ordered Si0.5Ge0.5 (F-43m), primary Ge recoil, bonded to 4 Si, 144-atom cell at 0 K, kicked along [0.17 -1 0.01], 48° from pointing at a bonded neighbour, on a line that passes 1.6 Å from the Si atom 4.3 Å ahead; RPBE molecular dynamics (remark: not checked against measurements); Ed (any lasting lattice damage): 15.0 eV
gaseous ZrCl3(NC4H8), name: trichloro(pyrrolidino)zirconium; ωB97X-D3(BJ); stockholder (Hirshfeld) charge on Zr: 0.63 e; lowest Hirshfeld partial charge on any Cl atom: -0.22 e; highest Hirshfeld charge on any Cl atom: -0.19 e; Hirshfeld charge on the pyrrolidino ligand: -0.01 e
Ca adatom on substrate-free graphene with a 5/7-ring tilt grain boundary of misorientation 21.8°; RPBE on r2SCAN+rVV10 geometries (remark: not checked against measurements); permeation barrier across the sheet, referenced to the landing site: 9.05 eV
cobalt disilicide (Fm-3m), Si_{Co} defect; r2SCAN; relaxation volume V_rel calculated with a supercell of 192 lattice sites: 7.4 Å3; distance from the point-defect atom to the closest silicon atom: 2.45 Å; net atomic charge of the Si defect atom from Bader analysis: -0.79 e
methylated amorphous SiO2 (a model of SiOCH), with 2.8 Si-CH3 and 1.4 OH per nm², reaction O-H* + RuCpEt(CO)2 → O-RuEt(CO)2* + CpH (RuCpEt(CO)2 = dicarbonyl(cyclopentadienyl)(ethyl)ruthenium) at a full inhibitor layer of acetic acid (bound by AcOH + OH* → C2H3O2* + H2O; 0.7 per nm²), 1.45 nm² cell, gas at 10 Pa; transition-state theory on optB88-vdW//r2SCAN+rVV10 (remark: not checked against measurements; one patch of a glass that a learned potential made; the slab may have a lower form; with estimated vibrations); base-10 logarithm of the per-site net rate in s⁻¹ at 150 °C, assuming no competing reactions: -16.1; base-10 logarithm of the per-site net rate in s⁻¹ at 250 °C, assuming no competing reactions: -12.3; base-10 logarithm of the per-site net rate in s⁻¹ at 350 °C, assuming no competing reactions: -9.8
electron ionization of gaseous Zr(OH)2 with neutral loss of Zr(OH) to leave OH⁺ and 2 free electrons; ωB97M-V//ωB97X-D3(BJ) (remark: not checked against measurements; a ground state's spin is unsure); 0 K thermochemical limit for the reaction: 18.30 eV
ZrO2 (polar orthorhombic Pca2₁) doped with Sc on 6.25% of the cation sublattice and charge-balanced by vacancies on 1.56% of O sites, (111) film at +1% biaxial strain, one quasi-random Zr30Sc2O63 cell, single domain, axis 1 the long one and 3 along the polarization as counted from fluorite; r2SCAN+rVV10 (remark: not checked against measurements); d33,eff of a clamped film along the film normal: -0.56 pm/V
Pca2_1 HfO2 (100) slab in vacuum (6 cation layers), polar axis c, with 2 NH3 taken up on each face per 25 Å² cell; one-shot HSE06 on r2SCAN+rVV10 orbitals and geometries (remark: not checked against measurements; it may have no barrier to the lower form; only metastable); surface energy γ (mean of both faces, relative to the crystal and free NH3 at 0 K): 0.7 J m⁻²; formation energy relative to monoclinic P21/c bulk and gas-phase NH3 at 0 K: 250.3 meV per cation; ΔE_ads per NH3 vs. the bare slab (exothermic if negative): -0.672 eV
AlH(N(CH3)3)* → Al(N(CH3)3)* + H* on Cu(111); rev-vdW-DF2; stretched Al-H bond length in the TS geometry (bond breaking): 1.89 Å; imaginary frequency of the transition state (magnitude, rigid slab): 179 cm-1; net QTAIM charge on the adsorbate in the transition state: 1.04 e; zero-point energy correction to the forward activation energy: -0.05 eV
gas-phase dissociation BH(NEt2) → B(NEt2) + H; B2GP-PLYP-D3(BJ)//ωB97X-D3(BJ) (remark: not checked against measurements); dissociation energy at 0 K: 3.00 eV
the aqueous cleavage of the Si-O bond of Si(NHSiH3)(OSiH3)(OH)-OSiH3 (a cluster model of silicon oxynitride) by HF, 3 further explicit waters, etchant at 1 mol/L, associative path; ωB97M-V/SMD//B3LYP-D4 (remark: this method missed its lab check); Eel(reactant complex) − Eel(separated reactants): -26.9 kJ/mol; electronic energy of the first transition state (Si-F bond formation) relative to the separated reactants: -10.9 kJ/mol; electronic energy of formation of the first intermediate (adduct) from the isolated reactants: -33.2 kJ/mol; relative electronic energy of TS2 (H transfer, separated reactants as zero): -28.5 kJ/mol; INT2 (adduct) electronic energy relative to infinitely separated reactants: -31.6 kJ/mol; electronic energy of INT3 (adduct) relative to the separated reactants: -31.1 kJ/mol
ZnO (wurtzite), Mg content 66.7% of cation sites, (0001) film at -1% biaxial strain, one quasi-random Mg32Zn16O48 cell, single domain; PBEsol (remark: not checked against measurements); e33 piezoelectric coefficient: 1.41 C m⁻²; e31 piezoelectric coefficient: -0.68 C m⁻²; e15 piezoelectric coefficient: -0.48 C m⁻²; e31,f piezoelectric coefficient of a substrate-clamped film: -1.45 C m⁻²
single gas-phase pair of neutral Se and Pt atoms, lowest electronic state found, relative to the separate atoms; scalar-relativistic PBE0 (remark: not checked against measurements); interatomic potential at 0.8 Å: 553.4 eV; interatomic potential at 0.9 Å: 340.8 eV; interatomic potential at 1 Å: 211.6 eV
low-density amorphous InGaZnO4 (5.24 g/cm³), Zn atom (bonded to 4 O; 3.68 Å from the defect) at an O vacancy (charge 0; the missing O was bonded to 1 Ga and 3 Zn; nearest metals Ga at 1.6 Å, Zn at 1.7 Å, Zn at 2.5 Å, Zn at 2.6 Å and Zn at 3.7 Å); LAK on r2SCAN geometries (remark: such values missed their lab check; a learned potential made the glass); C_Q (e²qQ/h) of ⁶⁷Zn: 20.4 MHz
O-deficient, Ga-doped monoclinic Hf0.5Zr0.5O2 (P21/c), 6.25% of cation sites holding Ga and 1.56% of O sites empty for charge neutrality, clamped to the polar phase's (001) plane at 0% biaxial strain, in its own lowest orientation, one quasi-random Hf15Zr15Ga2O63 cell; LDA (remark: not checked against measurements); mean static relative permittivity at constant strain: 18.5; zero-frequency out-of-plane permittivity, strain-clamped, with the long axis along the film normal and an in-plane twofold axis: 15.7; average high-frequency dielectric constant ε∞: 5.11; smallest eigenvalue of the static εr tensor at zero strain change: 15.4; intermediate principal value of the clamped static dielectric tensor: 19.8; maximum principal value of the clamped static dielectric tensor (constant strain): 20.3
Ti at the coincidence interface of Ru(0001) with O-terminated α-quartz SiO2(0001), one solute atom per 0.82 nm², matched at 13:4 surface cells, rotated by 13.9°, SiO2 strained by -0.9% and -0.9%; RPBE (remark: the same calculation in r2SCAN missed its lab check; an idealized interface, with no sites tried inside the SiO2; a lower, rearranged form isn't counted; the fracture surfaces are metastable; the bare oxygen-rich face may have a lower form); Rice-Wang change in cleavage work per impurity atom (negative when embrittling), impurity left on the Ru side of the cleaved interface: 1.73 eV
amorphous indium gallium zinc oxide with an atomic ratio of In:Ga:Zn = 1:3:6, Zn atom (with a share of the trapped electrons; neighbours O at 1.94, 1.94 and 2.37 Å; nearest metal Ga at 2.36 Å; 1.82 Å from the defect) at an O vacancy holding one H (charge -1; as H on metal; the missing O was bonded to 2 Ga and 2 Zn; nearest metals Ga at 1.3 Å, Zn at 1.8 Å, Zn at 2.0 Å, Zn at 3.1 Å and Ga at 3.6 Å); r2SCAN (remark: such values missed their lab check; a learned potential made the glass; metals trap two of the electrons, and in HSE06 such forms are almost never as stable as charge +1; includes a lasting rearrangement of the glass); C_Q (e²qQ/h) of ⁶⁷Zn: 39.0 MHz; electric field gradient asymmetry parameter: 0.63
wurtzite BeO (P63mc), vacancy on O's site, neutral; PBEsol (remark: a lower structure may have been missed; this charge state may not be the stable one); vacancy–Be distance (4 nearest Be atoms): 1.60 Å
rutile-structured TiO2 with Ti-site Zr substitution (1 in 8 f.u.), (001) film at -2% biaxial strain, space group C2/m, the ideal rutile cell's axes a ≤ b, single domain at 0 K and fixed strain; PBEsol (remark: the same calculation in r2SCAN+rVV10 missed its lab check; functionals disagree on whether it's polar; undoped rutile TiO2 comes out much too soft); out-of-plane dielectric constant between fields of ±1 MV/cm: 269; P_ind normal to the film (E = 1 MV/cm): 23.71 μC/cm2; out-of-plane energy storage density at 1 MV/cm: 9.93 J/cm³
fluorine adatom on GaN(10-10) functionalized with one OH group at each top-layer gallium and one hydrogen atom at each top-layer nitrogen, coverage 1.01 per nm²; HSE06-D3//r2SCAN+rVV10 (remark: not checked against measurements; a bond of the surface opens); adsorption energy E_ads (negative = exothermic): -1.52 eV; energy of adsorption from half an isolated F2 molecule: -0.75 eV
cubic diamond (carbon), Zr_{C} defect, neutral, 1e20 defects/cm³; PBEsol (partly with r2SCAN force constants) + T-matrix and Boltzmann transport (remark: the same calculation in r2SCAN missed its lab check; from a small supercell, whose images affect the defect strongly); lattice thermal conductivity κL at 300 K for a boundary mean free path of 20 nm: 59.5 W m⁻¹ K⁻¹; lattice thermal conductivity κL at 300 K for a boundary mean free path of 100 nm: 145 W m⁻¹ K⁻¹; lattice thermal conductivity κL at 300 K for a boundary mean free path of 1000 nm: 244 W m⁻¹ K⁻¹
cleavage of the BFI–I bond in gas-phase BFI2; B2GP-PLYP-D3(BJ)//ωB97X-D3(BJ) (remark: not checked against measurements); dissociation energy at 0 K: 3.36 eV
wz-AlN:Zn,Ti with 8.33% Zn and 8.33% Ti as percentages of all cation sites, (0001) film at 0% biaxial strain, one quasi-random Al40Zn4Ti4N48 cell; r2SCAN+rVV10 (remark: this method missed its lab check); in-plane optical dielectric constant (perpendicular to c): 4.70; ion-clamped dielectric constant parallel to c: 5.10
MoO2Br2* + AlH2* → AlH2Br* + MoO2Br* on Mo(110); RPBE//rev-vdW-DF2 (remark: only an estimate, as no saddle converged); activation barrier with respect to the separately adsorbed reactants: 0.82 eV